Within r2SCAN+rVV10, Si at the coincidence interface between Ru(0001) and bilayer graphene (one solute atom in 0.82 nm², cells matched 13:16 at the surfaces, in-plane twist 13.9°, graphene strains -1% and -1%) (remark: not checked against measurements; an idealized interface, with no sites tried inside the graphene) is found to have a ΔE_seg^s, bulk Ru substitutional site → Ru fracture surface (negative if segregation is favored) of -1.25 eV.